Calculated properties

| Crystal | Symmetry | System | Theory | Remark | Result |
|---|---|---|---|---|---|
| the gas-phase dissociative ionization e⁻ + VCpF → VF + Cp⁺ + 2 e⁻ | - | - | PBE0-D3(BJ)//ωB97X-D3(BJ) | not checked against measurements | thermochemical threshold Eth(0 K) 12.74 eV |
| beta-Ga2O3 | C2/m, no. 12 | carbon substituting for oxygen complexed with tin substituting for gallium (C_O–Sn_Ga), charge 0, spin 1/2, on the Ga site with 6 O at a mean 2.00 Å and the O site with 3 Ga at a mean 1.87 Å, about Cs symmetry, nucleus: O with 3 Ga at 1.84 to 1.97 Å, 2.95 Å from the atom with the most spin | HSE06 | this charge is never the stable one | ¹⁷O A-tensor eigenvalue of smallest magnitude -9.84 MHz; oxygen-17 hyperfine interaction tensor eigenvalue with the middle absolute value -9.87 MHz; oxygen-17 hyperfine interaction tensor eigenvalue farthest from zero -24.5 MHz; core-polarization contribution to the ¹⁷O isotropic hyperfine coupling constant 3.79 MHz |
| pseudomorphic Al0.25Ga0.75N on GaN(0001) | - | N vacancy (charge 0; spin moment 1 μB; 1.6 Å into the Al0.25Ga0.75N from the interface at the N face (000-1) of GaN; nearest its centre are Ga at 1.9 Å, Ga at 1.9 Å and Ga at 1.9 Å) in a stack | PBEsol on HSE06 geometries | atoms' shifts narrowly missed their lab check; one small model of the interface; the alloy is an ordered stand-in | defect-induced Ga 2p BE shift without final-state effects (one atom 1.9 Å from the defect center, lower signed value of the 2 site types there) 0.17 eV; defect-induced Ga 2p XPS binding energy shift in the initial-state approximation, averaged over the 2 atoms forming the higher-valued of 2 sets located 1.9 Å from the center of the defect 0.30 eV; change in initial-state Al 2p binding energy caused by the defect at one atom 1.9 Å from its centre 0.65 eV; change in initial-state N 1s binding energy caused by the defect at one atom 3.0 Å from its centre 0.25 eV; mean initial-state N 1s core-level shift (CLS) in binding energy due to the defect for 2 atoms at 3.1 Å from its centre (lower in value of 2 inequivalent sets there) 0.04 eV; defect-induced N 1s XPS binding energy shift in the initial-state approximation, averaged over the 4 atoms forming the higher-valued of 2 sets located 3.1 Å from the center of the defect 0.13 eV |
| amorphous GaZnO_x (Ga/Zn = 5/1) | - | O atom (neighbours Ga at 1.83 Å (which has 4 O), Ga at 1.84 Å (4 O), Zn at 2.02 Å (5 O)), quenched, defect-free, sample ID 7, 1 eV broadening applied, energy calibrant: measured ZnO peak | r2SCAN with a full core hole | such values missed their lab check; a learned potential made the glass | O K-edge onset energy (σ = 0.25 Mb) 532.73 eV; normalized first moment of the O K-edge XAS spectrum over 528–548 eV 538.84 eV; oxygen K-edge absorption peak energy (1st of 2 peaks) 535.0 eV; position of the 2nd of 2 oxygen K-edge absorption peaks 545.3 eV |
| aqueous conversion of [TeO3]²⁻ (trigonal pyramidal, singlet) to [TeO2(OH)2]²⁻ (seesaw, singlet) | - | stoichiometry completed with H₂O(l) | ωB97M-V/SMD//B3LYP-D4 with 12 explicit outer waters and a learned potential's vibrations | not checked against measurements; unsure by about 10 kJ/mol | standard Gibbs energy change (ΔG°, 25 °C) 11.0 kJ/mol |
| amorphous indium gallium zinc oxide with an atomic ratio of In:Ga:Zn = 1:2:1 | - | O atom (neighbours Ga at 1.80 Å (which has 4 O), Ga at 1.97 Å (5 O), Zn at 2.03 Å (4 O), Zn at 2.49 Å (5 O); 2.17 Å from the defect) at an O vacancy (charge +2; the missing O was bonded to 2 Ga and 2 Zn; nearest metals Ga at 2.1 Å, Zn at 2.2 Å, Zn at 2.5 Å, Ga at 2.6 Å and Ga at 3.4 Å), broadened by 1 eV, energy scale aligned to the experimental peak of ZnO | r2SCAN with a full core hole | such values missed their lab check; a learned potential made the glass | O K-edge onset energy (σ = 0.25 Mb) 532.01 eV; normalized first moment of the O K-edge XAS spectrum over 528–548 eV 538.69 eV; oxygen K-edge absorption peak energy (1st of 3 peaks) 534.9 eV; position of the 2nd of 3 oxygen K-edge absorption peaks 539.1 eV; position of the 3rd of 3 oxygen K-edge X-ray absorption peaks 544.0 eV |
| reaction Mn(CF3)(CO)5(g) → Mn(CF3)(CO)4(g) + CO(g) | - | - | PBE0-D3(BJ)//ωB97X-D3(BJ) | not checked against measurements | dissociation energy at 0 K 1.57 eV |
| Pca2₁ Hf0.5Zr0.5O2 with 6.25% Ba on cation sites, compensated by vacancies on 3.12% of O sites | - | in-plane lattice fixed to the polar phase's (001) plane at -2% biaxial strain, most stable orientation of this phase, one Hf15Zr15Ba2O62 special quasirandom structure | HSE06 on r2SCAN+rVV10 geometries | not checked against measurements | energy relative to the polar orthorhombic Pca2_1 film -26.3 meV per formula unit |